| formula | method | remark | 0 K dissociation energy [eV] |
|---|---|---|---|
| the gas-phase dissociation RuCl(CO)4⁻ → Ru(CO)4 + Cl⁻ | ωB97M-V//ωB97X-D3(BJ) | not checked against measurements | 1.99 |
| the gas-phase dissociation CoHF⁺ → CoH⁺ + F | ωB97M-V//ωB97X-D3(BJ) | not checked against measurements; spin-contaminated | 2.47 |
| gas-phase fragmentation of the Pt(PF3)⁻ anion to Pt⁻ + PF3 | ωB97M-V//ωB97X-D3(BJ) | not checked against measurements; includes a large, rough spin-orbit shift | 2.07 |
| the gas-phase dissociation SiH2(NMe2)⁺ → SiH(NMe2)⁺ + H | ωB97M-V//ωB97X-D3(BJ) | not checked against measurements | 3.94 |
| gas-phase fragmentation of the SiCl3I⁻ anion to SiCl3⁻ and atomic iodine | ωB97M-V//ωB97X-D3(BJ) | not checked against measurements | 1.23 |
| gas-phase cleavage of BO(OH)⁺ into BO and OH with charge retention on OH | ωB97M-V//ωB97X-D3(BJ) | not checked against measurements | 7.35 |
| gas-phase dissociation SnH3Me⁻ → SnH2Me⁻ + H | ωB97M-V//ωB97X-D3(BJ) | not checked against measurements; the ion is at best metastable | 0.89 |
| gas-phase dissociation Mo(NtBu)(NMe2)2⁻ → Mo(NtBu)(NMe2)⁻ + NMe2 | ωB97M-V//ωB97X-D3(BJ) | not checked against measurements | 2.88 |
| gas-phase fragmentation of the TeO2(OH)⁻ anion to TeO(OH)⁻ and atomic oxygen | ωB97M-V//ωB97X-D3(BJ) | not checked against measurements | 4.79 |
| the gas-phase dissociation ZnMeF⁻ → ZnMe⁻ + F | ωB97M-V//ωB97X-D3(BJ) | not checked against measurements; the ion is at best metastable; a dipole-bound anion wouldn't show in this basis | 4.66 |
| gas-phase fragmentation of the MoCl(CO)3⁻ anion to Mo(CO)3⁻ and atomic chlorine | ωB97M-V//ωB97X-D3(BJ) | not checked against measurements; unsure, as CCSD(T) disagrees | 5.92 |
| the gas-phase dissociation MoCl4(NEt2)⁺ → MoCl3(NEt2) + Cl⁺ | ωB97M-V//ωB97X-D3(BJ) | not checked against measurements; far from the other functionals; the ion is at best metastable | 6.79 |
| gas-phase reaction GeCl3(OAc)⁻ → GeCl3⁻ + OAc | ωB97M-V//ωB97X-D3(BJ) | not checked against measurements | 1.77 |
| gas-phase dissociation AlMe(NEtMe)⁺ → AlMe + NEtMe⁺ (rearranged) | ωB97M-V//ωB97X-D3(BJ) | not checked against measurements | 1.65 |
| gas-phase dissociation MoO2Cl2(NMe3)⁻ → MoO2Cl2⁻ + NMe3 | ωB97M-V//ωB97X-D3(BJ) | not checked against measurements | 0.52 |
| removal of one neutral bromine atom from PtOBr⁺ in vacuum to leave PtO⁺ | ωB97M-V//ωB97X-D3(BJ) | not checked against measurements | 2.17 |